ordered InSb0.25As0.75 (space group P-43m); PET-OMat-S (machine-learned potential); volume: 31.3 Å³/atom
NbAlSr2O6 (space group P4/mmm), -0.75% uniaxial strain along [100]; GGA-PBEsol; volume: 11.9 Å³/atom